DFT results

r2SCAN meta-GGA run on Cd1 Pb4 Se3 Te2 (No. 8) finished: electron effective mass m* = 0.17 m_0
DFT (PBEsol) run on Cd1 Pb5 Sn2 Te8 (No. 8) (remark: doubtful) finished: electron effective mass m* = 0.13 m_0
PBEsol+D3(BJ) run on Ca1 K2 Se2 (No. 164) finished: electron effective mass m* = 0.24 m_0
DFT (PBEsol) run on K1 La1 O2 (No. 194) finished: electron effective mass m* = 0.96 m_0
DFT-LDA run on C9H6CrO3 (No. 11), external pressure of 1 GPa finished: electron effective mass m* = 2.75 m_0
DFT (PBEsol) run on Ge1 O8 Si2 Zr1 (No. 143) finished: electron effective mass m* = 0.70 m_0
HSE06 hybrid DFT run on Au3 Br1 I2 (No. 44) finished: electron effective mass m* = 0.22 m_0
HSE06+D3 run on Br1 C3 N1 (No. 11) finished: electron effective mass m* = 1.02 m_0
r2SCAN meta-GGA run on Cd1 S1 (No. 160), external pressure of 6 GPa finished: electron effective mass m* = 0.17 m_0; vs experiment: Cd1 S1 (phase not stated) at ambient pressure: electron mass 0.2 m_e (isotropic)
DFT-LDA run on Pb2MgSe3 (Immm), +3% biaxial strain in the (001) plane, other dimensions held (remark: doubtful) finished: electron effective mass m* = 0.18 m_0
r2SCAN meta-GGA run on Li2 Mn1 Se4 Sn1 (No. 82), (110) biaxial strain, ε = -1.5% finished: electron effective mass m* = 0.68 m_0
DFT (PBEsol) run on ordered Cs2Zn0.5Cd0.5SbH (No. 6) finished: electron effective mass m* = 0.39 m_0
DFT-LDA run on C7H8S (P21), +2.4% biaxial strain in the (010) plane finished: electron effective mass m* = 1.59 m_0
rMGGAC run on Br1 Cl2 Rb1 (No. 166), (0001) biaxial strain, ε = -2% finished: electron effective mass m* = 1.44 m_0
HSE06 hybrid DFT run on Ti3Pt2NiSi3 (P3m1) finished: electron effective mass m* = 1.48 m_0
HSE06+D3 run on C4H8N2O3 (P21) finished: electron effective mass m* = 2.53 m_0